When orthorhombic Ti5Pb [Cmmm, no. 65] is calculated with PBEsol, the lowest Γ-point phonon frequency excluding acoustic modes (imaginary reported as negative) is 111.0 cm-1. When tetragonal ordered AlAs0.4Sb0.6 [I-4m2, no. 119] (-1% (001) biaxial strain) is calculated with PBEsol, the lowest Γ-point phonon frequency excluding acoustic modes (imaginary reported as negative) is 51.62 cm-1, the isotropic average of the lattice thermal conductivity tensor at 300 K is 25.66 W/(m·K), the basal-plane (⊥ c) lattice thermal conductivity at T = 300 K is 28.99 W/(m·K) and the isotopically pure lattice thermal conductivity κ_pure at 300 K, averaged over x, y and z is 26.01 W/(m·K). We ran HSE06+D3(BJ) on gamma-SeO2 [Pmc21] and found that its lowest Γ-point phonon frequency excluding acoustic modes (imaginary reported as negative) is 28.20 cm-1. We ran SevenNet-l3i5 (machine-learned potential) on rhombohedral Pb2CdSnTe4 [R3m, no. 160] and found that its lowest Γ-point phonon frequency excluding acoustic modes (imaginary reported as negative) is 24.44 cm-1.